According to DFT-r2SCAN, the Co_Cu-N_i pair in cubic copper (Cu) (space group Fm-3m) (108-site supercell, pair separation 1.79 Å, 4 common host neighbors, N coordinated by 5 Cu) (remark: not checked against measurements; the functionals find different magnetic states; a lower filling of the d orbitals may be missing) has a binding energy (positive for attraction) of 0.399 eV.